- Hf2GaN in R-3m: HISS calculated energy gap 0.00 eV
- face-centered cubic palladium: HSE12s calculated energy gap 0.00 eV; vs experiment: band gap 0 eV (a metal, no gap)
- Co6SiGe in Fm-3m, no. 225: PBEsol+DMFT calculated energy gap 0.00 eV
- Cs4ZnP2 in R-3m: r2SCANh calculated energy gap 1.60 eV
- Zn3Si in Pmmm, no. 47: HSE06 calculated energy gap 0.00 eV
- Al5As2P3 in R3m, +1.5% biaxial strain in the (0001) plane: DD-r2SCANH calculated energy gap 2.35 eV
- VCr7 in I4/mmm, no. 139: HSE06 calculated energy gap 0.00 eV
- tellurium dioxide in Fdd2, no. 43, uniaxially strained by -1% along [010]: HSE06 calculated energy gap 4.45 eV; vs experiment: unstrained TeO2 (amorphous): optical gap 3.37 eV
- KBr2 in R-3m: HSE06 calculated energy gap 2.78 eV
- AuBrCl in P21/m: rVV10+SOC calculated energy gap 0.00 eV
- Y2CS in R3m, no. 160, ε_biax = -2.25% in the (11-20) plane: HSE06 calculated energy gap 0.95 eV
- NbPtAl2 in P4/mmm, no. 123: r2SCAN-L calculated energy gap 0.00 eV
- InAlGa2As4 in Amm2, no. 38: LDA calculated energy gap 0.38 eV
- TiOsTl2 in F-43m, no. 216: LAK calculated energy gap 0.00 eV
- TiGaSi in Cmcm, +2.4% biaxial strain in the (001) plane: r2SCAN-L calculated energy gap 0.00 eV
- CuHg2InSe4 in I-4, no. 82, ε_biax = +1% in the (001) plane: HISS calculated energy gap 0.67 eV
- GaAlBP3 in P3m1, no. 156, ε_biax = +1.5% in the (0001) plane, all other strains zero: r2SCAN calculated energy gap 1.25 eV
- iron monoboride in P-6m2, no. 187: MS-PBEl calculated energy gap 0.00 eV; vs experiment: FeB (Pnma): band gap 0 eV (a metal, no gap)
- TiNbIn in I4mm, no. 107, constrained to the HfNbIn lattice: HSE03 calculated energy gap 0.00 eV
- Sr4SnTe5 in I4/mmm, no. 139, uniaxially strained by +0.75% along [001]: GW (G0W0@PBE) calculated energy gap 1.22 eV
- BaPd2Sn2 in C2/m, no. 12, uniaxially strained by +0.8% along [100]: PBEsol calculated energy gap 0.00 eV
- In6PAs4Sb in P3m1: HISS calculated energy gap 0.36 eV
- Zr3PdPt2Zn3In3 in Imm2, no. 44, P = 10 GPa: optB88-vdW calculated energy gap 0.00 eV
- L10 CoPt: HSE06 (remark: doubtful: the cell isn't fully relaxed) calculated energy gap 0.00 eV; vs experiment: CoPt (phase not stated): band gap 0 eV (metallic, no gap)